Calculations on the neutral point defect v_Sn in Ir₂SnU₂ [#127] (30-atom simulation cell) with PBEsol yield a mean outward shift of the defect site's first shell of neighbours of -0.040 Å and a largest shift of a host atom of 0.068 Å.
Calculations on the neutral point defect v_Ni in CuNi [#194] (36-atom simulation cell) with r2SCAN yield a mean outward shift of the defect site's first shell of neighbours of -0.012 Å and a largest shift of a host atom of 0.034 Å.
With r²SCAN+D3(BJ), we obtain for a neutral Se vacancy (site 3 of 10) in Ta2TiPt2Se10 [P1] (30-atom cell) a mean outward shift of the defect site's first shell of neighbours of 0.051 Å and a largest shift of a host atom of 0.439 Å.
With r2SCAN, we obtain for a neutral Rh vacancy (site 3 of 3) in Mo3Rh5 [Amm2] (32-atom cell) a mean outward shift of the defect site's first shell of neighbours of -0.029 Å and a largest shift of a host atom of 0.085 Å.
With HSE06, we obtain for the neutral point defect v_S (site 2 of 3) in K₂S₅Sn₂ [#15] (36-atom simulation cell) a mean outward shift of the defect site's first shell of neighbours of 0.106 Å and a largest shift of a host atom of 0.591 Å.
With r2SCAN, we obtain for the neutral point defect v_Mg in Ag₂Ba₂Mg [#127] (30-atom simulation cell) a mean outward shift of the defect site's first shell of neighbours of 0.261 Å and a largest shift of a host atom of 0.275 Å.
Calculations on a neutral Ga vacancy (site 3 of 4) in CuGa5Te8 [C2] (42-atom cell) with r2SCAN yield a mean outward shift of the defect site's first shell of neighbours of -0.136 Å and a largest shift of a host atom of 0.183 Å.
With r2SCAN, we obtain for the neutral point defect v_Y in P₂Pt₂SrY [#164] (24-atom simulation cell) a mean outward shift of the defect site's first shell of neighbours of -0.014 Å and a largest shift of a host atom of 0.036 Å.
With r2SCAN, we obtain for the neutral point defect v_Mo (site 3 of 8) in Mo₈P₅ [#6] (26-atom simulation cell) a mean outward shift of the defect site's first shell of neighbours of -0.117 Å and a largest shift of a host atom of 0.355 Å.
Calculations on the neutral point defect In_Ga (site 1 of 2) in ordered In₀.₅Ga₀.₅Sb [#160] (32-atom simulation cell) with r2SCAN yield a mean outward shift of the defect site's first shell of neighbours of 0.109 Å and a largest shift of a host atom of 0.114 Å.
With r2SCAN, we obtain for the neutral point defect v_Sb in La₅SbSi₂ [#69] (32-atom simulation cell) (remark: doubtful: the cells may differ in a second way, such as a distortion that only some of them made, so their differences needn't come from the stated change) a mean outward shift of the defect site's first shell of neighbours of 0.006 Å and a largest shift of a host atom of 0.299 Å.
With HSE06, we obtain for a neutral Ca-on-Cd antisite in Cs2CaCd2Te4 [C2/m] (36-atom cell) a mean outward shift of the defect site's first shell of neighbours of 0.132 Å and a largest shift of a host atom of 0.196 Å.